Computed values

compound & space group & system & method & remark & result \\
\hline
Hf$_3$C$_2$ & P6$_3$/mmc, no. 194 & - & SCAN & - & D(E) averaged from about 0.2 eV below to about 0.2 eV above E$_F$ 0.245 states/eV per atom \\
Hf$_3$V$_2$S$_{10}$ & P$\bar{3}$m1, no. 164 & at the lattice parameters of Hf$_3$V$_2$Se$_{10}$ & DFT-LDA & - & D(E) averaged from about 0.4 eV below to about 0.4 eV above E$_F$ 0.404 states/eV per atom; spin polarization P close to the Fermi level 79.03 %; largest local magnetic moment (spin contribution) 1.170 Bohr magnetons \\
Sr$_3$Si$_2$P$_4$ & C2/c, no. 15 & - & GGA-PBEsol & - & hole eff. mass (directional harmonic avg.) 1.712 mₑ; arithmetic mean of the Voigt and Reuss shear moduli 33.85 GPa; Hill-averaged Young's modulus 83.39 GPa; Poisson's ratio (Voigt–Reuss–Hill average) 0.232; aggregate compressional wave velocity V$_P$ 5.374 km s⁻¹ \\
Ge2Si2TaZr & C2, monoclinic & - & SevenNet-0 (machine-learned potential) & - & atomic volume 16.4 Å³/atom \\
PbMgS2 & P3m1 & - & DFT-LDA & - & theoretical bandgap 1.00 eV \\
ordered Ga$_{0.5}$Al$_{0.5}$P$_{0.5}$As$_{0.5}$ & R3m, no. 160 & (11$\bar{2}$0) in-plane biaxial strain of +1%, no out-of-plane cell relaxation & PET-OMAD-S (machine-learned potential) & - & ΔE vs. the undeformed cell 2.373 meV atom⁻¹; ⟨σ$_∥$⟩ (tension positive) 1.712 GPa \\
LuCoFeO$_4$ & R3m, no. 160 & - & r²SCAN & - & magnetic moment 1.14 μ_B/atom \\
matlockite-type bismuth(III) oxyiodide & - & biaxially strained by +0.8% in the (001) plane & PBE+D3(BJ) & - & ΔE vs. the undeformed cell 1.116 meV atom⁻¹; ⟨σ$_∥$⟩ (tension positive) 0.978 GPa \\
Sb3Ga2P4As & R3m & - & GGA-PBE & - & formation enthalpy 0.06 eV atom⁻¹ \\
VMoS$_5$ & I4mm, no. 107 & - & TPSS & - & D(E) averaged from about 0.2 eV below to about 0.2 eV above E$_F$ 0.651 states/eV per atom \\
ordered In$_{0.5}$Al$_{1.5}$O$_3$ & R3, no. 146 & - & DFT-LDA & doubtful: it includes the strain energy of another functional's geometry & formation enthalpy -3.00 eV atom⁻¹ \\
ordered Zr$_{0.25}$Ti$_{0.75}$Si$_2$ & C222, no. 21 & - & GGA-PBEsol & - & atomic volume 14.5 Å³/atom \\